SnSi2CGe2 [P3m1], As_Ge (3-fold site), 1 in every 8, with -2% equibiaxial strain parallel to (0001) in the ordered crystal's frame | HSEsol | theoretical gap between the highest occupied and lowest unoccupied levels: 0.000 eV
CrCuS2 [R3m], V_Cu^{×}, 28-atom simulation cell | GGA-PBEsol | theoretical gap between the highest occupied and lowest unoccupied levels: 0.000 eV
Sb6SeTe8 [Cm], Se_Sb^{×} (site 2 of 4), 30-atom simulation cell | PBE+D3(BJ) | theoretical gap between the highest occupied and lowest unoccupied levels: 0.000 eV
Sn2Co3S2 [R-3m], Sb_Sn (8-fold site), dopant: Sb, 25% | GGA-PBEsol | theoretical gap between the highest occupied and lowest unoccupied levels: 0.000 eV
SnSi9 [Cm], neutral Si vacancy (site 6 of 9), 30-atom cell | LDA | theoretical gap between the highest occupied and lowest unoccupied levels: 0.000 eV
Ga3As2Sb [P3m1], Sn_Ga (site 1 of 6), dopant: Sn, 5.56% | SCAN | theoretical gap between the highest occupied and lowest unoccupied levels: 0.000 eV
AlGa2Sb3 [Pm], V_Sb^{×} (site 4 of 6), 24-atom simulation cell | rSCAN | theoretical gap between the highest occupied and lowest unoccupied levels: 0.000 eV
MoSSe [P3m1], V_Se^{×} (site 4 of 4), 36-atom simulation cell | GFN1-xTB (tight binding) (remark: doubtful: it relaxed to a cell whose proportions differ from the given one's by over 8%) | theoretical gap between the highest occupied and lowest unoccupied levels: 0.112 eV
ordered In0.5Ga0.5P0.5As0.5 [P3m1] | GGA-PBE | theoretical gap between the highest occupied and lowest unoccupied levels: 0.109 eV
WMoS2Se2 [P-6m2], Sc substituting for Mo, 1 in 4 | PBEsol0 (remark: doubtful: the moment doesn't fit the electron count, so bands are partly filled on this k-mesh) | theoretical gap between the highest occupied and lowest unoccupied levels: 0.000 eV | total spin magnetic moment of the cell: 2.5 μ_B | largest atomic spin magnetic moment: 0.546 μ_B
ordered GeS0.5Se0.5 [P21/m], Al_Ge (next to 2 S and 1 Se), 1/16 substitution | HSE06@PBE | theoretical gap between the highest occupied and lowest unoccupied levels: 0.647 eV | total spin magnetic moment of the cell: 0.999 μ_B | largest atomic spin magnetic moment: 0.145 μ_B
Ru4Ge3Si [R3], neutral Ge-on-Si antisite, 32-atom cell | optB88-vdW | theoretical gap between the highest occupied and lowest unoccupied levels: 0.125 eV
ordered Ga0.4Al0.6P0.2Sb0.8 [Cm], V_Al^{×} (next to 4 Sb), 30-atom simulation cell | r²SCAN | theoretical gap between the highest occupied and lowest unoccupied levels: 0.000 eV
ordered MoS0.5Se1.5 [P3m1], In_Mo (next to 6 Se), biaxial ε∥ = -0.75% on (0001), 25% In | PW91 | theoretical gap between the highest occupied and lowest unoccupied levels: 0.000 eV
trigonal Te, H_i^{×}, 27-atom simulation cell | rev-vdW-DF2 | theoretical gap between the highest occupied and lowest unoccupied levels: 0.000 eV
MoSTe [P3m1], neutral S-on-Te antisite (site 4 of 4), 36-atom cell | r2SCAN+rVV10 | theoretical gap between the highest occupied and lowest unoccupied levels: 0.000 eV
Ga2TeSe [P-3m1], neutral Ga vacancy (next to 1 Ga and 3 Te), 32-atom cell | optB88-vdW (remark: doubtful: the moment doesn't fit the electron count, so bands are partly filled on this k-mesh) | theoretical gap between the highest occupied and lowest unoccupied levels: 0.000 eV
K3SbSe4 [R3c], Cl_Se (4-fold site), 1/16 substitution | HSE06@PBE | theoretical gap between the highest occupied and lowest unoccupied levels: 0.684 eV | total spin magnetic moment of the cell: 0.993 μ_B | largest atomic spin magnetic moment: 0.128 μ_B
In6As5Sb [P3m1], Cd_In (site 2 of 6), dopant: Cd, 16.7% | r²SCAN | theoretical gap between the highest occupied and lowest unoccupied levels: 0.000 eV
SnMgN2 [R3m], S_N (next to 3 Mg and 1 Sn), 1/14 substitution | GGA-PBE | theoretical gap between the highest occupied and lowest unoccupied levels: 0.000 eV
GaIn2SbAs2 [P3m1], As_Sb^{×}, 24-atom simulation cell | PBE+D3(BJ) | theoretical gap between the highest occupied and lowest unoccupied levels: 0.000 eV
MoPO5 [P4/n], V_Mo^{×}, 28-atom simulation cell | HSE | theoretical gap between the highest occupied and lowest unoccupied levels: 1.994 eV | total spin magnetic moment of the cell: 2 μ_B | largest atomic spin magnetic moment: 1.523 μ_B
SC16 GaAs, Li_i^{×}, 32-atom simulation cell | optB86b-vdW | theoretical gap between the highest occupied and lowest unoccupied levels: 0.000 eV
ordered Ge0.7Si0.3 [R3m], V_Si^{×} (site 1 of 3), 30-atom simulation cell | GGA-PBEsol | theoretical gap between the highest occupied and lowest unoccupied levels: 0.000 eV
SnZnN2 [R3m] | LDA | theoretical gap between the highest occupied and lowest unoccupied levels: 0.000 eV
Hg4ZnSe5 [R3m] | LDA | theoretical gap between the highest occupied and lowest unoccupied levels: 0.000 eV